{"formula": "GeTe₂Se₂S₆O₁₈F₆", "sg": "P1̄", "case": "gap: HSE06, wavelength: 589, thickness: 500", "xc": "r2SCAN with independent particles and HSE06's gap, at 589 nm", "n at 589 nm (for ħω < direct Eg)": 3.22, "birefringence Δn at 589 nm for a photon energy below the direct gap": 3.338}
{"formula": "AlSbO₄", "sg": "Cmmm", "case": "gap: G0W0, wavelength: 589, thickness: 500", "xc": "r2SCAN with independent particles and G0W0's gap, at 589 nm", "n at 589 nm (for ħω < direct Eg)": 1.84, "birefringence Δn at 589 nm for a photon energy below the direct gap": 0.072}
{"formula": "CaLu₂O₄", "sg": "Pnma", "case": "gap: own, wavelength: 589, thickness: 500", "xc": "r2SCAN with independent particles and r2SCAN's gap, at 589 nm", "n at 589 nm (for ħω < direct Eg)": 2.08, "birefringence Δn at 589 nm for a photon energy below the direct gap": 0.050}
{"formula": "LaBiTc₂O₁₀", "sg": "P1", "case": "gap: HSE06, wavelength: 589, thickness: 500", "xc": "r2SCAN with independent particles and HSE06's gap, at 589 nm", "n at 589 nm (for ħω < direct Eg)": 2.27, "birefringence Δn at 589 nm for a photon energy below the direct gap": 0.047}
{"formula": "LiInTe₂", "sg": "Pmc2₁", "case": "gap: G0W0, wavelength: 589, thickness: 500", "xc": "r2SCAN+rVV10 with independent particles and G0W0's gap, at 589 nm", "n at 589 nm (for ħω < direct Eg)": 2.71, "birefringence Δn at 589 nm for a photon energy below the direct gap": 0.030}
{"formula": "Ni₃SiO₆", "sg": "R3", "case": "gap: HSE06, wavelength: 589, thickness: 500", "xc": "r2SCAN+U with independent particles and HSE06's gap, at 589 nm", "n at 589 nm (for ħω < direct Eg)": 3.18, "birefringence Δn at 589 nm for a photon energy below the direct gap": 0.362}
{"formula": "Cs6Lu8O12(O2)3", "sg": "P-1", "case": "gap: HSE06, wavelength: 589, thickness: 500", "xc": "r2SCAN with independent particles and HSE06's gap, at 589 nm", "n at 589 nm (for ħω < direct Eg)": 1.89, "birefringence Δn at 589 nm for a photon energy below the direct gap": 0.065}
{"formula": "RbErMgBr6", "sg": "P312", "case": "gap: HSE06, wavelength: 589, thickness: 500", "xc": "r2SCAN+rVV10 with independent particles and HSE06's gap, at 589 nm", "remark": "4f levels left out", "n at 589 nm (for ħω < direct Eg)": 1.74, "birefringence Δn at 589 nm for a photon energy below the direct gap": 0.011}
{"formula": "MgBeTi₂V₂O₈", "sg": "C222₁", "case": "gap: HSE06, wavelength: 589, thickness: 30", "xc": "r2SCAN+U with independent particles and HSE06's gap, at 589 nm", "n at 589 nm (for ħω < direct Eg)": 2.97, "birefringence Δn at 589 nm for a photon energy below the direct gap": 0.234}
{"formula": "Rb₄NaLu₃Ta₂O₁₂", "sg": "P2₁2₁2", "case": "gap: HSE06, wavelength: 589, thickness: 500", "xc": "r2SCAN with independent particles and HSE06's gap, at 589 nm", "n at 589 nm (for ħω < direct Eg)": 1.84, "birefringence Δn at 589 nm for a photon energy below the direct gap": 0.073}
{"formula": "GaO", "sg": "Pbca", "case": "gap: G0W0, wavelength: 589, thickness: 500", "xc": "r2SCAN with independent particles and G0W0's gap, at 589 nm", "n at 589 nm (for ħω < direct Eg)": 1.98, "birefringence Δn at 589 nm for a photon energy below the direct gap": 0.140}
{"formula": "Al₅Nb₃O₁₂", "sg": "P3̄c1", "case": "gap: HSE06, wavelength: 589, thickness: 500", "xc": "r2SCAN with independent particles and HSE06's gap, at 589 nm", "n at 589 nm (for ħω < direct Eg)": 2.59, "birefringence Δn at 589 nm for a photon energy below the direct gap": 0.839}
{"formula": "Hg₅S₄O₁₄", "sg": "C2", "case": "gap: HSE06, wavelength: 589, thickness: 500", "xc": "r2SCAN with independent particles and HSE06's gap, at 589 nm", "n at 589 nm (for ħω < direct Eg)": 2.06, "birefringence Δn at 589 nm for a photon energy below the direct gap": 0.666}
{"formula": "MgCd₃Si₄P₈", "sg": "Cc", "case": "gap: HSE06, wavelength: 589, thickness: 500", "xc": "r2SCAN with independent particles and HSE06's gap, at 589 nm", "n at 589 nm (for ħω < direct Eg)": 3.23, "birefringence Δn at 589 nm for a photon energy below the direct gap": 0.059}
{"formula": "KCu₂ScB₂S₆", "sg": "P3̄", "case": "gap: HSE06, wavelength: 589, thickness: 500", "xc": "r2SCAN with independent particles and HSE06's gap, at 589 nm", "n at 589 nm (for ħω < direct Eg)": 2.43, "birefringence Δn at 589 nm for a photon energy below the direct gap": 0.514}
{"formula": "Rb3Ba2WReSiO12", "sg": "P-1", "case": "gap: HSE06, wavelength: 589, thickness: 500", "xc": "r2SCAN with independent particles and HSE06's gap, at 589 nm", "n at 589 nm (for ħω < direct Eg)": 1.72, "birefringence Δn at 589 nm for a photon energy below the direct gap": 0.018}